Calculated properties

Formula & Space group & System & Functional & DOS near E_F (about ±0.4 eV) [states/eV per atom] \\
\hline
Rh6MgSiAs3 & No. 187 & Cd_Mg center, x_Cd = 16.7% & r2SCAN & 0.434 \\